Computed values

r²SCAN gives an added Ti atom in a-Al₂O₃ (charge +2, mean over cells' lowest sites) (remark: this method missed its lab check; a learned potential made the glass) a d_NN of Ti of 2.09 Å. r²SCAN predicts that an added Ti atom in a-Si₃N₄ (charge 0, mean over cells' lowest sites) (remark: this method missed its lab check; a learned potential made the glass; the guest binds to a flaw of the glass in some cells) has a d_NN of Ti of 1.96 Å. r²SCAN predicts that an extra Ti atom in hydrogenated amorphous silicon carbonitride (SiCN:H) with 39% H (charge +1, mean over cells' lowest sites) (remark: this method missed its lab check; the glass is a bond-switching model) has a d_NN of Ti of 1.85 Å.